Formula & Symmetry & System & Method & Magnetic moment per atom [μB/atom] \\
\hline
strontium manganese fluoride (SrMnF$_{6}$) & R$\bar{3}$m & (11$\bar{2}$0) surface plane, 10.7 Å film & DFT-PBEsol & 0.4 \\